Calculated properties

| crystal | space group | theory | remark | energy relative to the composition-weighted average of Mg₃CrN₄ and Mg₃WN₄ in their C2/m forms [meV/atom] |
|---|---|---|---|---|
| monoclinic Mg₆CrWN₈ | Cm | TPSS | doubtful: it includes the strain energy of another functional's geometry | 10.24 |